Computed values

When a metal with a share of the trapped electrons at interstitial H (charge -1; with two electrons trapped on metals) in amorphous multicomponent oxide with In, Ga and Zn cations in a mole ratio of 4:2:3 is calculated with r2SCAN ΔSCF (remark: not checked against measurements; a learned potential made the glass; most sites may ionize in a larger cell; some sites include a lasting rearrangement of the glass; most sites are probably less stable than at charge +1), the 1-standard-deviation spread of the In 3d XPS chemical shift over the 30 sites at which that atom is indium is 0.28 eV.
When a metal with a share of the trapped electrons at interstitial H (charge -1; with two electrons trapped on metals) in amorphous In-Ga-O with In:Ga = 3:1 is calculated with LAK ΔSCF on r2SCAN geometries (remark: not checked against measurements; a learned potential made the glass; most sites may ionize in a larger cell; some sites aren't minima in HSE06; most sites include a lasting rearrangement of the glass; most sites are probably less stable than at charge +1), the 1-standard-deviation spread of the In 3d XPS chemical shift over the 48 sites at which that atom is indium is 0.26 eV.
When the nearest metal to an H on metal at an O vacancy holding one H (charge -1; with two electrons trapped on metals) in amorphous multicomponent oxide with In, Ga and Zn cations in a mole ratio of 1:2:1 is calculated with HSE06 ΔSCF on r2SCAN geometries (remark: not checked against measurements; a learned potential made the glass; some sites may ionize in a larger cell; most sites are probably less stable than at charge +1), the 1-standard-deviation spread of the In 3d XPS chemical shift over the 4 sites at which that atom is indium is 0.10 eV.
We ran LAK ΔSCF on r2SCAN geometries on a metal with a share of the trapped electrons at interstitial H (charge -1; with two electrons trapped on metals) in amorphous multicomponent oxide with In, Ga and Zn cations in a mole ratio of 2:1:1 (remark: not checked against measurements; a learned potential made the glass; most sites may ionize in a larger cell; some sites aren't minima in HSE06; most sites include a lasting rearrangement of the glass; most sites are probably less stable than at charge +1) and found that its 1-standard-deviation spread of the In 3d XPS chemical shift over the 45 sites at which that atom is indium is 0.31 eV.
When the nearest metal to an H on metal at an O vacancy holding one H (charge -1; with two electrons trapped on metals) in a-InGaZnO4 is calculated with HSE06 ΔSCF on r2SCAN geometries (remark: not checked against measurements; a learned potential made the glass; most sites may ionize in a larger cell; some sites include a lasting rearrangement of the glass; most sites are probably less stable than at charge +1), the 1-standard-deviation spread of the In 3d XPS chemical shift over the 16 sites at which that atom is indium is 0.29 eV.